{"compound": "(001)-oriented tetragonal SrTiO3 with a clean TiO2-terminated surface", "system": "etch step CH2F2(g) → CH2F (on 1 O and 1 Ti) + F (on 1 Ti) (CH2F2 breaking its C-F bond), 1.21 nm² cell", "method": "RPBE//r²SCAN+rVV10", "remark": "not checked against measurements", "initial-state adsorption energy E_ads (negative values indicate binding) [eV]": 0.11, "E(product) − E(separated reactants) [eV]": -1.40}
{"compound": "short-circuited RuAl(110)/Hf0.5Zr0.5O2(001)/RuAl(110) capacitor with a ferroelectric Pca2_1 film", "system": "8 cation planes thick, ordered alloy, CsCl-type RuAl strained to fit the film, abrupt single-domain model, polarization counted from cubic fluorite, with 1/2 N added for each outermost cation at its top interface, polarized away from the top interface", "method": "r²SCAN+rVV10", "remark": "not checked against measurements; includes any change in the interface's reconstruction", "nitrogen addition energy measured from the stoichiometric interface, with an uncorrected N2 reference at 0 K [eV per N added]": -1.01}
{"compound": "C2H2 on the (100) surface of rhodium", "method": "detailed balance with unit sticking on r²SCAN+rVV10//rev-vdW-DF2", "remark": "the same calculation in rev-vdW-DF2 missed its lab check on binding energies", "log10(k_d/s⁻¹) for desorption at 200 °C": -21.6, "log10(k_d/s⁻¹) for desorption at 300 °C": -14.9, "log10(k_d/s⁻¹) for desorption at 400 °C": -10.2}
{"compound": "Ge(111), with one H on each top Ge atom", "system": "etch step (*Ge)3GeH + I(g) → (*Ge)3Ge• + HI(g) (I• taking H), 1.25 nm² cell", "method": "r²SCAN+rVV10", "remark": "not checked against measurements; without the halogen atom's spin-orbit coupling", "binding energy of the reactant to the surface (negative if bound) [eV]": -0.66, "E(separated products) − E(separated reactants) [eV]": -0.25}
{"compound": "monoclinic HfO2", "system": "lutetium–lutetium complex (Lu_Hf–Lu_Hf), charge -1, spin 1/2, about C1 symmetry, nucleus: O with 2 Hf at 2.01 to 2.03 Å and 1 Lu at 2.25 Å, 2.79 Å from the atom with the most spin", "method": "r²SCAN on HSE06 geometries", "remark": "this charge is never the stable one; in a test radical the isotropic part was over 25% off the all-electron value", "a_iso(¹⁷O) [MHz]": -5.10, "A_dip(¹⁷O) (A∥ = A_iso + 2A_dip) [MHz]": -6.41}
{"compound": "diffusion of the pair of substitutional As and a vacancy on Si sites along the coincidence interface of C54 TiSi2(001) with Si-terminated 3C-SiC(111)", "system": "matched at 3:7 surface cells, rotated by 10.7°, SiC strained by 1.6% and 1%, with a the shortest axis and c the longest", "method": "r²SCAN", "remark": "this method missed its lab check; an idealized interface", "migration energy along [110] [eV]": 2.04, "in-plane hopping barrier perpendicular to [110] [eV]": 2.04, "lowest activation energy for migration along the boundary minus that in the bulk [eV]": 1.34, "migration barrier in the easiest direction minus the bulk's, plus the segregation energy [eV]": -0.86}
{"compound": "gas-phase protolysis W((CH3)3CN)2(N(CH3)2)2 + HCOOH → W((CH3)3CN)2(N(CH3)2)(HCOO) + HN(CH3)2", "method": "transition-state theory with Eckart tunneling on ωB97M-V//ωB97X-D3(BJ)", "remark": "this method missed its lab check on rates; a lower saddle may exist; overstated, as the saddle lies below the reactants", "decadic logarithm of the fraction of reactive collisions in the infinite-pressure limit at 100 °C": -2.1, "decadic logarithm of the fraction of reactive collisions in the infinite-pressure limit at 200 °C": -3.0, "decadic logarithm of the fraction of reactive collisions in the infinite-pressure limit at 300 °C": -3.6, "decadic logarithm of the fraction of reactive collisions in the infinite-pressure limit at 400 °C": -4.0}
{"compound": "α-cristobalite SiO2(101) slab with single (Q3) silanols at a coverage of 4.9 nm⁻²", "system": "O atom (in C9H24N3O3Zr; bonded to 2 O) of the adsorbed product of the step O-Zr(NEtMe)3* + O3 → O-Zr(NEtMe)2(NMeCHMe-OOOH)* (earlier: Zr(NEtMe)4 binds at O-H and loses NEtMe as HNEtMe), coverage 0.61 per nm²", "method": "r²SCAN ΔSCF on r²SCAN+rVV10 geometries", "remark": "not checked against measurements; the product may have lower forms", "initial-state part of the O 1s shift (relative to O bonded to 2 O in gaseous O3) [eV]": -4.40}
{"compound": "4H-SiC", "space_group": "P63mc", "system": "interstitial Cr, 4H polytype, charge +1, 1 unpaired electron, no free-carrier scattering, 1e20 defects/cm³", "method": "HSE06 (partly with r²SCAN force constants) + T-matrix and Boltzmann transport", "remark": "the same calculation in r2SCAN missed its lab check on dopants that give free carriers; the defect's scattering is probably a little low; leaves out scattering by the defect's spin or reorientation", "300 K lattice thermal conductivity k_⊥c [W/mK]": 255, "lattice contribution to the thermal conductivity in the c direction at 300 K [W/mK]": 216}
{"compound": "oxygen vacancy with 2 incorporated fluorine atoms near the interface of amorphous La2O3 on amorphous SiO2", "system": "0.5 Å into the amorphous La2O3 from interface 1", "method": "HSE06", "remark": "one site in one model", "M_tot (spin) for charge state 0 [Bohr magnetons]": 0.00}
{"compound": "sapphire (Al2O3)", "system": "copper–nitrogen complex (Cu_i–N_O), charge +1, spin 1/2, about C1 symmetry, nucleus: Al with 5 O at 1.83 to 2.12 Å and 1 N at 1.88 Å, 2.8 Å from the atom with the most spin", "method": "r²SCAN on HSE06 geometries", "²⁷Al quadrupolar coupling constant [MHz]": -8.20, "atomic spin population (Voronoi partitioning) [electrons]": 0.000}
{"compound": "gas-phase dissociation Hf(NMe2)3(O2CH)⁻ → Hf(NMe2)3⁻ + O2CH", "method": "ωB97M-V//ωB97X-D3(BJ)", "remark": "not checked against measurements; the ion is at best metastable", "energy of dissociation at 0 K [eV]": 5.79}
{"compound": "(111)-oriented CoSi2 with a bare surface ending in the atomic planes Si, Co, Si", "system": "I atom (in I2Si; bonded to Si, and to Co of the surface) of reacted SiI4 (split into I2Si (on Co and Si) and 2 × I (on Co and Si)), coverage 0.91 per nm²", "method": "r²SCAN ΔSCF on r²SCAN+rVV10 geometries", "remark": "not checked against measurements; other products may be lower", "I 3d5/2 binding energy shift relative to I bonded to Si in gas-phase SiI4 (work function of the adsorbate-free surface added) [eV]": -1.20, "I 3d5/2 BE shift, initial-state part (adsorbate-free surface WF added, reference: I bonded to Si in gas-phase SiI4) [eV]": 1.55, "electronic relaxation part of the work-function-corrected iodine 3d5/2 XPS shift vs. I attached to Si in SiI4 vapour (Φ of the adsorbate-free surface added) [eV]": -2.75}
{"compound": "amorphous In-Zn mixed oxide with a molar In-to-Zn ratio of 2:1", "system": "O atom (bonded to 2 In and 2 Zn; 2.84 Å from the defect) at interstitial H (charge +1; as a hydroxyl; nearest metals Zn at 2.4 Å, In at 2.5 Å, In at 2.6 Å, In at 2.7 Å and Zn at 2.8 Å)", "method": "HSE06 on r²SCAN geometries", "remark": "such values missed their lab check; a learned potential made the glass", "¹⁷O C_Q [MHz]": -1.68}
{"compound": "amorphous In-Zn mixed oxide with a molar In-to-Zn ratio of 5:1", "system": "In atom (bonded to 5 O; to 6 O without the defect; 3.08 Å from the defect) at interstitial H (charge -1; as a hydroxyl; nearest metals In at 2.6 Å, In at 2.7 Å, In at 2.7 Å, In at 3.0 Å and In at 3.1 Å)", "method": "r²SCAN", "remark": "not checked against measurements; a learned potential made the glass; it may ionize in a larger cell; metals trap two of the electrons, and in HSE06 such forms are almost never as stable as charge +1; includes a lasting rearrangement of the glass; without the cell's charged background, about 0.2 eV higher per unit of positive charge; with the core hole its sign may differ", "initial-state contribution to the In 1s binding energy shift from the average over In atoms in the defect-free film [eV]": -0.12, "change in the atom's initial-state In 1s binding energy on introducing the defect [eV]": -0.05}
{"compound": "InP", "system": "silicon–oxygen complex (Si_In–O_P), charge +1, spin 1/2, about Cs symmetry, nucleus: In with 1 O at 2.27 Å and 3 P at 2.55 to 2.65 Å, 4.02 Å from the atom with the most spin", "method": "PBEsol on HSE06 geometries", "remark": "this charge is never the stable one", "atomic spin population (Voronoi partitioning) [electrons]": 0.047}
{"compound": "CCCC(CF)O adsorbed on the Al/Cu-terminated (001) surface of η2-CuAl, indexed with b < c < a", "method": "rev-vdW-DF2", "remark": "the surface itself rearranges", "shortest interfacial C–Al bond, adsorbate C to surface Al [Å]": 2.00, "shortest interfacial O–Al bond, adsorbate O to surface Al [Å]": 1.80, "shortest interfacial C–Cu bond, adsorbate C to surface Cu [Å]": 2.10, "maximum C–C bond distance in the adsorbate [Å]": 1.47, "r(C–O) within the adsorbate [Å]": 1.34, "r(C–F) within the adsorbate [Å]": 1.41}
{"compound": "Al2Ti", "space_group": "#65", "system": "vacancy–oxygen complex (V_Al–O_i), vacancy on the 2b Al site, with the a axis shorter than b", "method": "PBEsol + defect scattering theory", "remark": "not checked against measurements", "orientationally averaged specific residual resistivity (dilute limit) [μΩ cm per at.%]": 32.7}
{"compound": "SiHCl2 on Si-terminated TaSi2(10-12) with 17.7 Ta atoms per nm² preadsorbed", "system": "1.53 nm² cell", "method": "r²SCAN+rVV10//rev-vdW-DF2", "remark": "the same calculation in rev-vdW-DF2 missed its lab check on clean surfaces; an adsorbed state may be short-lived; the layer has a lower arrangement that the search missed", "formation energy taking HCl(g), SiH4(g) and H2(g) as reference states [eV]": -4.25}
{"compound": "reaction Sc(acac)3* → Sc(CH3C(O)CHC(CH2)O)(acac)2* + H* on Al/Sc-terminated Al3Sc(111) precovered with 4.9 CH3 per nm²", "system": "2.03 nm² cell, acac: acetylacetonate", "method": "harmonic transition-state theory on optB88-vdW//rev-vdW-DF2", "remark": "the same calculation in rev-vdW-DF2 missed its lab check on clean surfaces' barriers; any barrier to entering the layer is left out; may be too fast, as any rise to the separated fragments isn't counted", "log10(reaction probability per collision from the gas) at 300 °C, site blocking by the layer ignored": -2.2}
{"compound": "cubic BN", "system": "Mo_i diffusion, path: the lowest for long-range travel, charge +2", "method": "r²SCAN", "remark": "a rival form or path lies close; not checked against measurements", "diffusion barrier at -1.5% volume change under isotropic (hydrostatic) strain [eV]": 1.579, "diffusion barrier at +1.5% volume change under isotropic (hydrostatic) strain [eV]": 1.832, "E_m at -2% biaxial (001) in-plane strain, most favourable orientation [eV]": 1.328, "E_m at +2% biaxial (001) in-plane strain, most favourable orientation [eV]": 1.983, "migration energy at -1% strain under uniaxial stress along [110], most favorable orientation [eV]": 1.817, "migration energy at +1% strain under uniaxial stress along [110], most favorable orientation [eV]": 2.070}
{"compound": "oxygen vacancy in amorphous indium–gallium–zinc oxide (In:Ga:Zn atomic ratio 3:1:1)", "system": "30 sampled sites that can trap electrons, Fermi level at the conduction band minimum", "method": "HSE06", "remark": "a learned potential made the glass; not checked against measurements", "site fraction with stable q = +2 [%]": 83, "site fraction with stable q = 0 [%]": 17}
{"compound": "interstitial H near the interface of HfO2 on Si(001)", "system": "0.7 Å into the amorphous HfO2 from interface 1, the upper (001) face of Si against HfO2, bonded to 1 O at charge +1, bonded to 1 Hf + 1 Si at charge -1", "method": "TASK", "remark": "one site in one model; one charge is only metastable; its rebonding leaves an atom further out short of a bond; its depth differs with its charge; the same calculation in HSE06 missed its lab check", "(+1/0) charge transition level above the Si VBM [eV]": 2.32}
{"compound": "W", "space_group": "#229", "system": "ledge along [01-1] characteristic of vicinal planes tilted towards (111) from the (211) face, unreconstructed, one layer high, from the vicinal (533) surface with terraces 14.6 Å wide", "method": "RPBE on rescaled PBEsol geometries", "remark": "the same calculation in r2SCAN+rVV10 missed its lab check; not converged with the slab's thickness or the k-mesh; depends on the convention for the terraces' area, here their perpendicular projection", "ledge formation energy per edge repeat unit [meV]": 368, "step line energy [meV/Å]": 81.3}
{"compound": "bare (101) surface of anatase TiO2", "system": "surface O atom (bonded to 2 Ti, and to Hf of the adsorbate; 0.1 Å above the adsorbate-free surface's top heavy atom; one of 2 alike) beside intact adsorbed HfI4, coverage 0.86 per nm²", "method": "HSE06 ΔSCF on r²SCAN+rVV10 geometries", "remark": "its lab check passed, but had no case like this", "binding energy E_b of the oxygen 1s level with respect to the vacuum level of the surface without adsorbates (calibrated to one measured line) [eV]": 535.76, "O 1s core-level shift with respect to the substrate line [eV]": 0.11}
{"compound": "rhombohedral perovskite AlLaO3", "system": "substitutional iron on the aluminum site, net spin 4 μB at charge +1 and 5 μB at charge 0", "method": "DD-r²SCAN", "ΔQ in the one-dimensional configuration coordinate diagram (+1/0) [amu^½ Å]": 1.95, "ΔR_max between charge states +1 and 0 [Å]": 0.12}
{"compound": "monoclinic ZrO2", "space_group": "P21/c", "system": "Mg on Zr's site next to N on O's site, charge +2, spin 1/2, on the O site with 3 Zr at a mean 2.09 Å, about C1 symmetry, nucleus: Zr with 7 O at 2.05 to 2.29 Å, 3.09 Å from the atom with the most spin", "method": "PBEsol on HSE06 geometries", "remark": "the isotropic part is numerically unsure by about 3 MHz; the isotropic part lacks core polarization", "isotropic component of the ⁹¹Zr hyperfine tensor [MHz]": -15.8}
{"compound": "aqueous Si–N cleavage of the SiF3-NHSi(OH)3 cluster model of SiN_x with water as the reactant and H3PO4 as the promoter", "system": "3 further explicit waters, etchant at 1 mol/L, associative path", "method": "r²SCAN-D4/SMD//B3LYP-D4", "remark": "this method missed its lab check", "Gibbs energy ΔG of the post-reactive complex relative to the reactants at infinite separation (25 °C) [kJ mol⁻¹]": -51.5}
{"compound": "tetragonal BaTiO3(001) thin film (space group P4mm) with aluminum (001) top and bottom electrodes shorted together", "system": "17 cation planes thick, ending in BaO, fcc Al strained to fit the film, started as one domain, polarity named as it started, planes counted from the interface that the polarization points away from", "method": "r²SCAN+rVV10", "remark": "not checked against measurements; the film split into two opposed domains, so its polarization and field are only means; an electrode reconstructed", "mean Bader charge per cation in cation plane 13 [e]": 1.56, "mean Bader charge per cation in cation plane 14 [e]": 2.25, "mean Bader charge per cation in cation plane 15 [e]": 1.56, "mean Bader charge per cation in cation plane 16 [e]": 2.22, "mean Bader charge per cation in cation plane 17 [e]": 1.48}
{"compound": "In-Ga-Zn oxide (amorphous, 1:2:1 metal atomic ratio)", "system": "Ga atom (bonded to 5 O; 2.99 Å from the defect) at interstitial H (charge -1; as a hydroxyl; nearest metals In at 2.6 Å, In at 2.6 Å, Ga at 2.7 Å, Ga at 2.8 Å and Ga at 3.0 Å)", "method": "HSE06 on r²SCAN geometries", "remark": "such values missed their lab check; a learned potential made the glass; metals trap two of the electrons, and in HSE06 such forms are almost never as stable as charge +1; includes a lasting rearrangement of the glass", "⁷¹Ga QCC (C_Q) [MHz]": 4.9}
{"compound": "the transition state of the gas-phase ligand exchange WOCl4 + In(CH3)3 → WO(CH3)Cl3 + In(CH3)2Cl", "system": "singlet path, step 2 of 2", "method": "ωB97X-D3(BJ)", "In–Cl distance (bond formed in the reaction) [Å]": 2.41, "MBO(In–Cl) for the bond formed during the reaction": 0.71}
{"compound": "the reaction HCHO* → HCO* + H* on Ru(0001) precovered with 1.3 hfac per nm²", "system": "1.59 nm² cell, hfac: hexafluoroacetylacetonate", "method": "optB88-vdW//rev-vdW-DF2", "remark": "the same calculation in rev-vdW-DF2 missed its lab check on clean surfaces' barriers; the clean surface's cell may differ in width", "change in transition-state energy from the clean surface, with both energies relative to the gas [eV]": -0.08}